DFT results

1. one adsorbed Pt atom on an Co(0001) substrate: RPBE distance to the nearest Co atom (at its lowest site) 2.43 Å, height above the clean surface's outermost atom (at its lowest site) 1.94 Å, Bader charge (at its lowest site) -0.50 e, magnitude of its Hirshfeld spin moment (at its lowest site) 0.60 μB, energy in the hcp hollow less that in the fcc hollow -0.127 eV